First-principles data

Task: estimate the PBEsol result for the band of the antisymmetric deformation of CH3 bonded to Si (4 modes per cell) at the reacting site after the step O-H* + SiMe3(OMe) → O-SiMe2(OMe)* + CH4 on hydroxylated α-cristobalite SiO₂(101) (single silanols, 4.9 OH/nm²) (1.6 nm² surface cell) (remark: such values missed their lab check in r2SCAN+rVV10; the product may have lower forms).
Answer: intensity-weighted harmonic frequency ΣI_iω_i/ΣI_i 1379 1/cm

Task: estimate the r2SCAN+rVV10 on rev-vdW-DF2 geometries result for an ordered monolayer of the thiol C8H18S (R-SH → RS* + H*, R = octyl, H* on a surface anion) on bare rutile GeO2(110) (3.74 molecules per nm², 2 per cell) (remark: not checked against measurements; sensitive to the slab's thickness).
Answer: monolayer formation energy per molecule from the uncoated substrate and the vapor (negative values favorable) -2.02 eV

Q: What does r2SCAN give for germanium at the coincidence-lattice interface between the (110) face of Mo and the (001) face of TiN (one solute atom per 0.84 nm², with TiN strained -1.9% and -4.1% to fit a 12:10 surface-cell match at 26.2° rotation) (remark: not checked against measurements; an idealized interface, with no sites tried inside the TiN; the fracture surfaces are metastable)?
A: The ΔE_seg (free surface) for a solute moving from a bulk Mo substitutional site onto the TiN fracture surface, negative if bound is 0.72 eV.

Task: estimate the rev-vdW-DF2 result for surface decomposition of CH₃C(CH₂)NH₂* to CH₂C(CH₂)NH₂* + H* on the Al termination of NiAl(100) (remark: not checked against measurements).
Answer: reaction energy for separately adsorbed reactants and products 0.18 eV

Task: estimate the r2SCAN+rVV10 result for a C atom (in C3H9Si; bonded to 3 H and Si; C-Si 1.87 Å) of reacted SiMe3Cl (split into C3H9Si (on O) and Cl (on Zr)) on fluorinated monoclinic ZrO2(001), with 7.5 bridging F per nm² (coverage 0.93 per nm²) (remark: other products may be lower).
Answer: smallest bond length d(C–H) 1.09 Å, longest C–H bond 1.10 Å and perpendicular height above the outermost heavy atom of the adsorbate-free substrate 1.5 Å

Q: What does TASK give for oxygen vacancy near the interface of (0001)-oriented GaN with HfO₂ (0.8 Å into amorphous HfO₂ from interface 1 (Ga face, (0001), of GaN)) (remark: one site in one model; a metastable level in HSE06; includes a wider rearrangement of the stack; the same calculation in HSE06 missed its lab check)?
A: The +1/0 CTL relative to the GaN VBM is 1.59 eV.

Task: estimate the r2SCAN+rVV10 result for the band of the wag of NH2 bonded to Si (mixed with the motion of the slab's own bonds; 6 modes per cell) on β-Si3N4(10-10) with 4.5 NH2 and 4.5 NH per nm² (1.3 nm² cell) (remark: less sure, as it couples to atoms that were held).
Answer: weight of the assigned motion in the band 70 %

Q: What does r2SCAN give for a Zn atom (bonded to 4 O; to 5 O without the defect; 2.27 Å from the defect) at an O vacancy holding one H (charge -1; as H on metal; the missing O was bonded to 2 In and 2 Zn; nearest metals In at 1.7 Å, In at 2.1 Å, Zn at 2.3 Å, Zn at 2.3 Å and In at 3.2 Å) in amorphous phase of In-Ga-Zn-O with 4:2:3 cation stoichiometry (remark: not checked against measurements; a learned potential made the glass; metals trap two of the electrons, and in HSE06 such forms are almost never as stable as charge +1; without the cell's charged background, about 0.2 eV higher per unit of positive charge; with the core hole its sign may differ)?
A: The ΔE_B(Zn 1s, initial state) with respect to the pristine-film Zn average is 0.29 eV and the defect-induced initial-state shift in the Zn 1s binding energy of the same atom is 0.51 eV.

Task: estimate the r2SCAN on HSE06 geometries result for molybdenum replacing titanium in rutile titanium dioxide (charge 0, spin 1, about C2h symmetry, nucleus: O with 2 Ti at 1.96 to 1.97 Å and 1 Mo at 1.99 Å, 1.99 Å from the atom with the most spin, mean of 2 alike) (remark: in a test radical the isotropic part was over 25% off the all-electron value).
Answer: ¹⁷O A_iso 1.11 MHz and anisotropic part b of the ¹⁷O hyperfine interaction (A∥ = a_iso + 2b) -1.55 MHz

Q: What does CCSD(T)//ωB97X-D3(BJ) give for the gas-phase dissociation Mg(NHMe)(NEtMe) → Mg(NHMe) + NEtMe (remark: not checked against measurements)?
A: The BDE(0 K) is 3.05 eV.

Q: What does optB88-vdW//rev-vdW-DF2 give for the HCHO* → CH₂* + O* step on Mo(110) with a PhCH3 precoverage of 1.1 nm⁻² (supercell area of 1.75 nm²) (remark: not checked against measurements)?
A: The reaction energy for separately adsorbed reactants and products is -1.55 eV.

Q: What does r2SCAN on r2SCAN+rVV10 geometries give for one Xe atom in hydrogenated amorphous silicon carbon nitride (SiCN:H) with 21 at.% H (model composition Si₄₆N₃₂C₂₆H₂₈) (at one cell's bottleneck, in a ring of 10 Si, 6 C and 4 N atoms, centred 1.83 Å from the nearest atom of the undisturbed glass, closest contact Xe to H 2.49 Å) (remark: not checked against measurements; the glass is a bond-switching model; counted from a lower form of the glass)?
A: The bottleneck energy of the easiest diffusion path through the glass, relative to the most stable site is 1.83 eV.

Task: estimate the HSE06 result for cobalt at an interstitial site in α-alumina (charge 0, spin 1/2, about C1 symmetry, nucleus: O with 4 Al at 1.89 to 2.00 Å, 2.37 Å from the atom with the most spin) (remark: this charge is never the stable one).
Answer: ¹⁷O A_iso -25.4 MHz, anisotropic part b of the ¹⁷O hyperfine interaction (A∥ = a_iso + 2b) -4.13 MHz, e²qQ/h for ¹⁷O 1.69 MHz, EFG asymmetry (V_xx − V_yy)/V_zz 0.79, ∫(ρ↑ − ρ↓) dV over the atom's Voronoi cell 0.022 electrons and s contribution to the site's PAW-sphere spin magnetisation 0.003 electrons

Q: What does PBEsol + non-self-consistent spin-orbit coupling on rescaled r2SCAN geometries give for a freestanding 1.25-nm-thick (110)-oriented thin film of osmium monosilicide (OsSi) [Pm-3m] (number of atomic layers: 6, T: 300 K, transport axis: [001]) (remark: not checked against measurements)?
A: The Sharvin conductance per unit width with E_F shifted by -0.2 eV is 11.3 G₀/nm, the Sharvin conductance per unit width with E_F shifted by -0.1 eV is 11.2 G₀/nm, the Sharvin conductance per unit width with E_F shifted by +0.1 eV is 10.5 G₀/nm and the Sharvin conductance per unit width with E_F shifted by +0.2 eV is 9.37 G₀/nm.

Task: estimate the transition-state theory on r2SCAN+rVV10 result for the etch step *Ga + *OH + HBr(g) → *Ga-Br + H2O(g) (HBr turning OH into H2O; once the site has reacted with 1 HBr) on bare β-Ga₂O₃(010) slab (cell area 1.37 nm²) (remark: not checked against measurements; a barrierless path may exist; the barrier may be largely the molecule's release from another site; the surface is metastable, as it has a lower form).
Answer: log₁₀[r(1 Torr, 250 °C)/s⁻¹] for reaction from the gas phase (r per free site) 4.2, log₁₀[r(1 Torr, 600 °C)/s⁻¹] for reaction from the gas phase (r per free site) 3.6, log base 10 of the per-second reaction rate constant of the adsorbed species at 25 °C 4.5, log base 10 of the per-second reaction rate constant of the adsorbed species at 250 °C 7.8 and log base 10 of the per-second reaction rate constant of the adsorbed species at 600 °C 9.6

Q: What does LAK on r2SCAN geometries give for an O atom (bonded to 3 Ga and 1 Zn; to 2 Ga and 1 Zn without the defect; 2.44 Å from the defect) at interstitial H (charge -1; as H on metal; nearest metals Ga at 1.6 Å, Ga at 2.3 Å, Ga at 2.6 Å, Ga at 3.0 Å and Ga at 3.2 Å) in gallium zinc oxide (amorphous, 5 Ga per 1 Zn) (remark: such values missed their lab check; a learned potential made the glass; usually not the lowest form at this charge)?
A: The ¹⁷O quadrupole coupling constant (C_Q) is 3.29 MHz.

Task: estimate the scalar-relativistic CCSD(T) result for an isolated pair of neutral Co and Rh atoms (lowest electronic state found, head-on collision, by centre-of-mass energy) (remark: not checked against measurements).
Answer: distance of closest approach at 100 eV 1.019 Å, distance of closest approach at 300 eV 0.806 Å, distance of closest approach at 1000 eV 0.603 Å and distance of closest approach at 3000 eV 0.4281 Å

Q: What does r2SCAN with semicore states give for a Zn atom (bonded to 4 O at 1.90 to 2.21 Å) in gallium zinc oxide (amorphous, 1 Ga per 1 Zn) (quenched sample no. 5, free of defects) (remark: such values missed their lab check; a learned potential made the glass)?
A: The C_Q(⁶⁷Zn) is -23.6 MHz.

Task: estimate the r2SCAN+rVV10 result for an M-phase (P21/c) ZrO₂ (001) film with 6 layers of metal ions and vacuum on both sides (bare 2×1 supercell of 54 Å² with 1 Si substituting for Zr, dopants in the surface cation layer) (remark: not checked against measurements).
Answer: mean Δ bond vector, doped vs undoped, in cation layer 1 from the dopant-side face 0.41 Å, mean Δ bond vector, doped vs undoped, in cation layer 2 from the dopant-side face 0.21 Å, mean Δ bond vector, doped vs undoped, in cation layer 3 from the dopant-side face 0.07 Å, mean Δ bond vector, doped vs undoped, in cation layer 4 from the dopant-side face 0.03 Å, mean Δ bond vector, doped vs undoped, in cation layer 5 from the dopant-side face 0.02 Å and mean Δ bond vector, doped vs undoped, in cation layer 6 from the dopant-side face 0.02 Å

Task: estimate the rev-vdW-DF2 result for the loss of one H atom from adsorbed C₂H₂ to the Co/Si-terminated CoSi₂(110) surface, leaving CHC* and H* (remark: not checked against measurements).
Answer: reaction energy for separately adsorbed reactants and products 1.01 eV

Task: estimate the PBEsol ΔSCF on HSE06 geometries result for a Si atom (bonded to 2 O at 1.61 to 1.62 Å, 1 S at 2.11 Å and 1 Si at 2.33 Å; bonded to the added S; 1.3 Å into the amorphous SiO2 from the interface) at a Si dangling bond (backed by two O and one Si) with added SH (charge 0; 2.1 Å into the amorphous SiO2 from the interface) in a stack of Si(110)–SiO₂ interface (remark: atoms' shifts narrowly missed their lab check; one small model of the interface; the frozen core made Si's shifts 12% too large in test molecules; includes this model's interface dipole).
Answer: binding-energy shift of the Si 2p photoemission line from its mean position in the defect-free Si interior 2.05 eV, silicon 2p chemical shift excluding final-state screening, referred to the average photoemission line inside the Si without the defect 0.98 eV and final-state contribution to the Si 2p core-level shift relative to the mean line inside defect-free Si 1.07 eV

Task: estimate the transition-state theory on RPBE//r2SCAN+rVV10 result for the reaction H2S(g) → SH* + H* (dissociative adsorption; SH goes to the In atom and H to the As atom) at a threefold atom at the trench's edge and the dimer atom that it bears (bare In and bare As) on clean InAs(001)-β2(2×4) (2.96 nm² supercell) (remark: r2SCAN+rVV10 missed its lab check on barriers).
Answer: log10 of the gas-surface reaction rate in s⁻¹ per free site at a reactant gas pressure of 1 Torr and 400 °C -1.0, log10 of the gas-surface reaction rate in s⁻¹ per free site at a reactant gas pressure of 1 Torr and 550 °C -0.3 and log10 of the gas-surface reaction rate in s⁻¹ per free site at a reactant gas pressure of 1 Torr and 700 °C 0.2

Task: estimate the PBEsol ΔSCF on HSE06 geometries result for an N atom (bonded to 1 Si at 1.77 Å and 3 Ga at 1.94 to 2.00 Å; bonded to the added Si; 1.5 Å into the GaN from the interface at the Ga face (0001) of GaN) at a Ga dangling bond (backed by three N) with Si in place of the Ga (charge +1; spin moment 1 μB; 0.8 Å into the GaN from the interface at the Ga face (0001) of GaN) in a stack of SiO₂ on polar GaN surfaces (remark: atoms' shifts narrowly missed their lab check; one small model of the interface; the mean of any spin-split line).
Answer: N 1s CLS vs. the same atom with the defect absent 0.98 eV

Task: estimate the DD-PBE0 on r2SCAN geometries result for W interstitial in a-Si₂N₂O (net charge 0, mean of per-cell minimum-energy sites) (remark: not checked against measurements; a learned potential made the glass; the guest binds to a flaw of the glass in some cells).
Answer: E_sol vs. isolated W atom -3.97 eV

Task: estimate the r2SCAN+rVV10 result for a free-standing (010) film of 6 cation layers cut from polar orthorhombic (Pca21) Hf0.5Zr0.5O2 (polar axis c, Hf and Zr in alternate planes, with 1 × (O replaced by NH) on each face per 27 Å² cell) (remark: not checked against measurements; the bare film is only metastable; sensitive to the arrangement of H).
Answer: IP − IP_bare (each from the bulk valence band edge and averaged over both faces) -0.84 eV

Task: estimate the r2SCAN result for a Ga atom (neighbours O at 1.83, 1.84 and 1.87 Å; H at 1.59 Å; nearest metal Ga at 2.90 Å; 1.59 Å from the defect) at an O vacancy holding one H (charge +1; as H on metal; the missing O was bonded to 2 Ga and 1 Zn; nearest metals Ga at 1.7 Å, Zn at 2.0 Å, Ga at 2.5 Å, Zn at 2.9 Å and Ga at 3.1 Å) in gallium zinc oxide (amorphous, 2 Ga per 1 Zn) (remark: not checked against measurements; a learned potential made the glass; includes a lasting rearrangement of the glass; without the cell's charged background, about 0.2 eV higher per unit of positive charge; with the core hole its sign may differ).
Answer: ΔE_B(Ga 1s, initial state) with respect to the pristine-film Ga average 0.00 eV and defect-induced initial-state shift in the Ga 1s binding energy of the same atom 0.19 eV

Q: What does r2SCAN molecular dynamics give for the recoil ejection of AlF from the surface of AlN(0001) at an F coverage of 3/4 relative to the outermost Al atoms (outward-normal kick to the whole AlF group incl. shared ligands, 3 Al-N, 1 Al-F and 1 F-Al bonds to the surface, Al 1.69 Å below the highest atom, 1.00 nm² cell, 0 K, one trajectory, 13.12 eV recoil, departing fragment = kicked atoms plus ligands that stayed on them, minus any that broke away)?
A: The sum of the atomic-sphere magnetic moments of the departing fragment at 114.04 fs is 0.32 Bohr magnetons and the sum of the atomic-sphere magnetic moments of the departing fragment at 145.39 fs is 0.30 Bohr magnetons.

Q: What does RPBE give for lattice diffusion of F in fcc Cu (remark: the same calculation in r2SCAN missed its lab check)?
A: The energy of F in the substitutional position above its ground-state configuration there is 0.00 eV, the ΔE(F_Cu–V_Cu) vs. the lowest-energy F configuration there is 0.40 eV and the energy of the F interstitial relative to the lowest-energy F configuration there is 0.87 eV.

Q: What does HSE06 on r2SCAN geometries give for an O atom (bonded to 2 In and 1 Ga; 2.53 Å from the defect) at an O vacancy (charge 0; the missing O was bonded to 4 In; nearest metals In at 1.8 Å, In at 2.1 Å, In at 2.3 Å, In at 2.7 Å and Ga at 3.7 Å) in indium gallium oxide (amorphous, 2 In per 1 Ga) (remark: such values missed their lab check; a learned potential made the glass)?
A: The ¹⁷O quadrupole coupling constant (C_Q) is 5.16 MHz.

Q: What does r2SCAN give for polar orthorhombic (Pca21) HfO2 with Sn on 6.25% of the cation sites ((001) film at +2% biaxial strain, one quasi-random Hf30Sn2O64 cell, uniform polarization reversal with the polar and spacer layers swapping roles) (remark: not checked against measurements)?
A: The ferroelectric switching barrier is 5.2 meV per formula unit, the total energy change on polarization reversal with the dopant configuration frozen is 0.0 meV per formula unit and the c-axis spontaneous polarization, half the polarization change on switching is 39.6 μC/cm2.

Task: estimate the r2SCAN on r2SCAN+rVV10 geometries result for the reaction Hf-O + H2 → Hf-H + H-O of one molecule with one Hf-O bond in Hf₂Si₂O₅N₂ (amorphous) (for one typical 2.11 Å bond joining the target Hf (neighbors: 4 O, 2 N) to the leaving O (neighbors: 1 Si, 2 Hf, angles to this bond 97° and 100°)) (remark: the same calculation in r2SCAN+rVV10 missed its lab check on reaction energies; a learned potential made the glass; other bonds change too; the search is unsure in glasses with a metal; the search may have missed a lower form).
Answer: product-state energy with the free molecule plus empty glass as the zero of energy (negative = more stable) 2.51 eV

Task: estimate the r2SCAN+rVV10 result for (Zn, Hf)-codoped w-AlN with Zn on 16.7% and Hf on 16.7% of cation sites (ε = +3% (biaxial), (0001) film, Al₃₂Zn₈Hf₈N₄₈ SQS supercell, collective wurtzite-to-wurtzite inversion via the layered-hexagonal geometry) (remark: not checked against measurements).
Answer: ferroelectric switching barrier 147.6 meV per formula unit, total energy change on polarization reversal with the dopant configuration frozen -6.9 meV per formula unit and c-axis spontaneous polarization, half the polarization change on switching 102.6 μC/cm2